{"formula": "Al5InP5As", "sg": "R3", "xc": "PBE+D3(BJ)", "remark": "doubtful: it includes the strain energy of another functional's geometry", "alloy formation enthalpy from the R3 parent compounds In6P5As and Al6P5As [meV atom⁻¹]": 3.956}